Boltzmann equation in the hybrid HSE06, with Zn's mass set to 24.3 gives ilmenite SnZnO3 (temperature: 300, mass of: Zn, mass: 24.3) an off-diagonal share of the phonon thermal conductivity at room temperature in an HSE06 BTE calculation with the mass of one atomic species changed of 4.78 %, a four-phonon scattering fraction for heat-carrying phonons at room temperature (BTE, HSE06, one element's mass changed) of 15.1 %, a κL-weighted median phonon MFP at room temperature (HSE06 BTE, one element's atomic mass modified) of 52.0 nm, a κ_lat(300 K) along the a axis from the BTE with HSE06 force constants and mass substitution on one element of 9.29 W/mK, a b-axis lattice thermal conductivity κ_lat at room temperature with mass substitution on one element (HSE06, phonon BTE) of 9.29 W/mK and a lattice thermal conductivity along the c axis at room temperature (BTE, HSE06) with the atomic mass of one element altered of 6.37 W/mK.

Boltzmann equation in the hybrid HSE06, with Li's mass set to 1 gives LiSbO3 [Pnna] (temperature: 300, mass of: Li, mass: 1.0) an off-diagonal share of the phonon thermal conductivity at room temperature in an HSE06 BTE calculation with the mass of one atomic species changed of 5.64 %, a four-phonon scattering fraction for heat-carrying phonons at room temperature (BTE, HSE06, one element's mass changed) of 18.4 %, a κL-weighted median phonon MFP at room temperature (HSE06 BTE, one element's atomic mass modified) of 54.1 nm, a κ_lat(300 K) along the a axis from the BTE with HSE06 force constants and mass substitution on one element of 7.46 W/mK, a b-axis lattice thermal conductivity κ_lat at room temperature with mass substitution on one element (HSE06, phonon BTE) of 7.65 W/mK and a lattice thermal conductivity along the c axis at room temperature (BTE, HSE06) with the atomic mass of one element altered of 8.89 W/mK.

Boltzmann equation in the hybrid HSE06, with S's mass set to 127.6 predicts that PbFCl-type LaSF (temperature: 300, grain: 20, mass of: S, mass: 127.6) has an off-diagonal share of the phonon thermal conductivity at room temperature in an HSE06 BTE calculation with the mass of one atomic species changed of 3.37 %, a four-phonon scattering fraction for heat-carrying phonons at room temperature (BTE, HSE06, one element's mass changed) of 8.2 %, a κL-weighted median phonon MFP at room temperature (HSE06 BTE, one element's atomic mass modified) of 12.4 nm, a κ_lat(300 K) along the a axis from the BTE with HSE06 force constants and mass substitution on one element of 4.57 W/mK, a b-axis lattice thermal conductivity κ_lat at room temperature with mass substitution on one element (HSE06, phonon BTE) of 4.57 W/mK and a lattice thermal conductivity along the c axis at room temperature (BTE, HSE06) with the atomic mass of one element altered of 3.62 W/mK.

Boltzmann equation in the hybrid HSE06, with Be's mass set to 28 predicts that chalcopyrite-type BeSiP2 (temperature: 300, mass of: Be, mass: 28.0) has an off-diagonal share of the phonon thermal conductivity at room temperature in an HSE06 BTE calculation with the mass of one atomic species changed of 0.53 %, a four-phonon scattering fraction for heat-carrying phonons at room temperature (BTE, HSE06, one element's mass changed) of 5.3 %, a κL-weighted median phonon MFP at room temperature (HSE06 BTE, one element's atomic mass modified) of 223.4 nm, a κ_lat(300 K) along the a axis from the BTE with HSE06 force constants and mass substitution on one element of 93.59 W/mK, a b-axis lattice thermal conductivity κ_lat at room temperature with mass substitution on one element (HSE06, phonon BTE) of 93.59 W/mK and a lattice thermal conductivity along the c axis at room temperature (BTE, HSE06) with the atomic mass of one element altered of 95.40 W/mK.

Boltzmann equation in the hybrid HSE06, with Zn's mass set to 40 gives ZnBeSi2P4 [I-42m] (temperature: 300, mass of: Zn, mass: 40.0) an off-diagonal share of the phonon thermal conductivity at room temperature in an HSE06 BTE calculation with the mass of one atomic species changed of 0.19 %, a four-phonon scattering fraction for heat-carrying phonons at room temperature (BTE, HSE06, one element's mass changed) of 5.2 %, a κL-weighted median phonon MFP at room temperature (HSE06 BTE, one element's atomic mass modified) of 509.7 nm, a κ_lat(300 K) along the a axis from the BTE with HSE06 force constants and mass substitution on one element of 66.45 W/mK, a b-axis lattice thermal conductivity κ_lat at room temperature with mass substitution on one element (HSE06, phonon BTE) of 66.45 W/mK and a lattice thermal conductivity along the c axis at room temperature (BTE, HSE06) with the atomic mass of one element altered of 56.98 W/mK.

Boltzmann equation in the hybrid HSE06, with Si's mass set to 72.6 predicts that stillwellite-type LaSiBO5 [P31] (temperature: 300, mass of: Si, mass: 72.6) has an off-diagonal share of the phonon thermal conductivity at room temperature in an HSE06 BTE calculation with the mass of one atomic species changed of 9.18 %, a four-phonon scattering fraction for heat-carrying phonons at room temperature (BTE, HSE06, one element's mass changed) of 5.2 %, a κL-weighted median phonon MFP at room temperature (HSE06 BTE, one element's atomic mass modified) of 33.4 nm, a κ_lat(300 K) along the a axis from the BTE with HSE06 force constants and mass substitution on one element of 3.46 W/mK, a b-axis lattice thermal conductivity κ_lat at room temperature with mass substitution on one element (HSE06, phonon BTE) of 3.46 W/mK and a lattice thermal conductivity along the c axis at room temperature (BTE, HSE06) with the atomic mass of one element altered of 5.71 W/mK.

Boltzmann equation in the hybrid HSE06, with Ta's mass set to 121.8 gives trirutile-type Ta2MgO6 (temperature: 300, mass of: Ta, mass: 121.8) an off-diagonal share of the phonon thermal conductivity at room temperature in an HSE06 BTE calculation with the mass of one atomic species changed of 8.98 %, a four-phonon scattering fraction for heat-carrying phonons at room temperature (BTE, HSE06, one element's mass changed) of 13.0 %, a κL-weighted median phonon MFP at room temperature (HSE06 BTE, one element's atomic mass modified) of 24.6 nm, a κ_lat(300 K) along the a axis from the BTE with HSE06 force constants and mass substitution on one element of 7.18 W/mK, a b-axis lattice thermal conductivity κ_lat at room temperature with mass substitution on one element (HSE06, phonon BTE) of 7.18 W/mK and a lattice thermal conductivity along the c axis at room temperature (BTE, HSE06) with the atomic mass of one element altered of 6.50 W/mK.

Boltzmann equation in the hybrid HSE06, with Te's mass set to 79 gives Mg6TeS5 [C2/m] (temperature: 300, mass of: Te, mass: 79.0) an off-diagonal share of the phonon thermal conductivity at room temperature in an HSE06 BTE calculation with the mass of one atomic species changed of 21.17 %, a four-phonon scattering fraction for heat-carrying phonons at room temperature (BTE, HSE06, one element's mass changed) of 14.6 %, a κL-weighted median phonon MFP at room temperature (HSE06 BTE, one element's atomic mass modified) of 15.2 nm, a κ_lat(300 K) along the a axis from the BTE with HSE06 force constants and mass substitution on one element of 2.60 W/mK, a b-axis lattice thermal conductivity κ_lat at room temperature with mass substitution on one element (HSE06, phonon BTE) of 2.07 W/mK and a lattice thermal conductivity along the c axis at room temperature (BTE, HSE06) with the atomic mass of one element altered of 2.68 W/mK.

Boltzmann equation in the hybrid HSE06, with Cd's mass set to 24.3 predicts that chalcopyrite CdSiAs2 [I-42d] (temperature: 300, mass of: Cd, mass: 24.3) has an off-diagonal share of the phonon thermal conductivity at room temperature in an HSE06 BTE calculation with the mass of one atomic species changed of 0.60 %, a four-phonon scattering fraction for heat-carrying phonons at room temperature (BTE, HSE06, one element's mass changed) of 14.2 %, a κL-weighted median phonon MFP at room temperature (HSE06 BTE, one element's atomic mass modified) of 234.2 nm, a κ_lat(300 K) along the a axis from the BTE with HSE06 force constants and mass substitution on one element of 19.17 W/mK, a b-axis lattice thermal conductivity κ_lat at room temperature with mass substitution on one element (HSE06, phonon BTE) of 19.17 W/mK and a lattice thermal conductivity along the c axis at room temperature (BTE, HSE06) with the atomic mass of one element altered of 17.10 W/mK.

Boltzmann equation in the hybrid HSE06, with In's mass set to 300 predicts that GaInZn3O6 [R3m] (temperature: 300, mass of: In, mass: 300.0) has an off-diagonal share of the phonon thermal conductivity at room temperature in an HSE06 BTE calculation with the mass of one atomic species changed of 1.22 %, a four-phonon scattering fraction for heat-carrying phonons at room temperature (BTE, HSE06, one element's mass changed) of 6.1 %, a κL-weighted median phonon MFP at room temperature (HSE06 BTE, one element's atomic mass modified) of 93.3 nm, a κ_lat(300 K) along the a axis from the BTE with HSE06 force constants and mass substitution on one element of 24.06 W/mK, a b-axis lattice thermal conductivity κ_lat at room temperature with mass substitution on one element (HSE06, phonon BTE) of 24.06 W/mK and a lattice thermal conductivity along the c axis at room temperature (BTE, HSE06) with the atomic mass of one element altered of 9.16 W/mK.

Boltzmann equation in the hybrid HSE06, with Mg's mass set to 112.4 gives CdMgGe2P4 [I-4] (temperature: 300, mass of: Mg, mass: 112.4) an off-diagonal share of the phonon thermal conductivity at room temperature in an HSE06 BTE calculation with the mass of one atomic species changed of 0.42 %, a four-phonon scattering fraction for heat-carrying phonons at room temperature (BTE, HSE06, one element's mass changed) of 9.3 %, a κL-weighted median phonon MFP at room temperature (HSE06 BTE, one element's atomic mass modified) of 354.2 nm, a κ_lat(300 K) along the a axis from the BTE with HSE06 force constants and mass substitution on one element of 16.69 W/mK, a b-axis lattice thermal conductivity κ_lat at room temperature with mass substitution on one element (HSE06, phonon BTE) of 16.69 W/mK and a lattice thermal conductivity along the c axis at room temperature (BTE, HSE06) with the atomic mass of one element altered of 16.32 W/mK.

Boltzmann equation in the hybrid HSE06, with Mg's mass set to 112.4 predicts that MgCd2Te3 [Imm2] (temperature: 300, grain: 20, mass of: Mg, mass: 112.4) has an off-diagonal share of the phonon thermal conductivity at room temperature in an HSE06 BTE calculation with the mass of one atomic species changed of 1.48 %, a four-phonon scattering fraction for heat-carrying phonons at room temperature (BTE, HSE06, one element's mass changed) of 21.9 %, a κL-weighted median phonon MFP at room temperature (HSE06 BTE, one element's atomic mass modified) of 193.9 nm, a κ_lat(300 K) along the a axis from the BTE with HSE06 force constants and mass substitution on one element of 6.66 W/mK, a b-axis lattice thermal conductivity κ_lat at room temperature with mass substitution on one element (HSE06, phonon BTE) of 6.32 W/mK and a lattice thermal conductivity along the c axis at room temperature (BTE, HSE06) with the atomic mass of one element altered of 6.46 W/mK.

Boltzmann equation in the hybrid HSE06, with Hg's mass set to 65 gives HgCu2SiTe3Se [Cm] (temperature: 300, mass of: Hg, mass: 65.0) an off-diagonal share of the phonon thermal conductivity at room temperature in an HSE06 BTE calculation with the mass of one atomic species changed of 4.32 %, a four-phonon scattering fraction for heat-carrying phonons at room temperature (BTE, HSE06, one element's mass changed) of 17.3 %, a κL-weighted median phonon MFP at room temperature (HSE06 BTE, one element's atomic mass modified) of 95.1 nm, a κ_lat(300 K) along the a axis from the BTE with HSE06 force constants and mass substitution on one element of 2.45 W/mK, a b-axis lattice thermal conductivity κ_lat at room temperature with mass substitution on one element (HSE06, phonon BTE) of 2.90 W/mK and a lattice thermal conductivity along the c axis at room temperature (BTE, HSE06) with the atomic mass of one element altered of 2.34 W/mK.

Boltzmann equation in the hybrid HSE06, with Zr's mass set to 118.7 predicts that MgZrO3 [R-3] (temperature: 300, mass of: Zr, mass: 118.7) has an off-diagonal share of the phonon thermal conductivity at room temperature in an HSE06 BTE calculation with the mass of one atomic species changed of 4.95 %, a four-phonon scattering fraction for heat-carrying phonons at room temperature (BTE, HSE06, one element's mass changed) of 4.5 %, a κL-weighted median phonon MFP at room temperature (HSE06 BTE, one element's atomic mass modified) of 60.0 nm, a κ_lat(300 K) along the a axis from the BTE with HSE06 force constants and mass substitution on one element of 8.00 W/mK, a b-axis lattice thermal conductivity κ_lat at room temperature with mass substitution on one element (HSE06, phonon BTE) of 8.00 W/mK and a lattice thermal conductivity along the c axis at room temperature (BTE, HSE06) with the atomic mass of one element altered of 7.93 W/mK.

Boltzmann equation in the hybrid HSE06, with Si's mass set to 72.6 gives BaGa2SiS6 [P1] (temperature: 300, mass of: Si, mass: 72.6) an off-diagonal share of the phonon thermal conductivity at room temperature in an HSE06 BTE calculation with the mass of one atomic species changed of 15.00 %, a four-phonon scattering fraction for heat-carrying phonons at room temperature (BTE, HSE06, one element's mass changed) of 15.0 %, a κL-weighted median phonon MFP at room temperature (HSE06 BTE, one element's atomic mass modified) of 14.0 nm, a κ_lat(300 K) along the a axis from the BTE with HSE06 force constants and mass substitution on one element of 0.81 W/mK, a b-axis lattice thermal conductivity κ_lat at room temperature with mass substitution on one element (HSE06, phonon BTE) of 0.89 W/mK and a lattice thermal conductivity along the c axis at room temperature (BTE, HSE06) with the atomic mass of one element altered of 0.81 W/mK.

Boltzmann equation in the hybrid HSE06, with K's mass set to 156 predicts that NbNd2KO6 [C2/m] (temperature: 300, mass of: K, mass: 156.0) has an off-diagonal share of the phonon thermal conductivity at room temperature in an HSE06 BTE calculation with the mass of one atomic species changed of 11.78 %, a four-phonon scattering fraction for heat-carrying phonons at room temperature (BTE, HSE06, one element's mass changed) of 6.6 %, a κL-weighted median phonon MFP at room temperature (HSE06 BTE, one element's atomic mass modified) of 52.2 nm, a κ_lat(300 K) along the a axis from the BTE with HSE06 force constants and mass substitution on one element of 2.92 W/mK, a b-axis lattice thermal conductivity κ_lat at room temperature with mass substitution on one element (HSE06, phonon BTE) of 3.74 W/mK and a lattice thermal conductivity along the c axis at room temperature (BTE, HSE06) with the atomic mass of one element altered of 2.72 W/mK.